Crystal  System  Functional  Remark  Result
polar orthorhombic (Pca21) ZrO$_{2}$  (011) film, biaxial strain ε = +3%, uniform switching, tetragonal pathway  LDA  the same calculation in r2SCAN+rVV10 missed its lab check; the tetragonal structure is distorted; real films switch at far lower fields  theoretical intrinsic coercivity from the steepest slope of the polarization-reversal path, forward 10.7 MV/cm; E$_{c}$ (intrinsic, max. path slope, backward) 10.7 MV/cm
interstitial O atom in the vicinity of the a-La$_{2}$O$_{3}$/a-SiO$_{2}$ interface  2.0 Å into the amorphous SiO2 from interface 1, bonded to 1 La + 1 O + 1 Si at charge 0, bonded to 2 Si at charge -2  HSE  one site in one model; a metastable level; includes a wider rearrangement of the stack; the defect moves or rebonds away from this site; its depth differs with its charge; this method missed its lab check; includes rebonding  ε$_{vert}$(-1→-2) − E$_{VBM}$(a-La$_{2}$O$_{3}$) 3.97 eV; ionic relaxation energy in charge state -2 after a vertical transition from charge state -1 3.93 eV; mass-weighted displacement ΔQ between charge states -1 and -2 23.5 amu^½ Å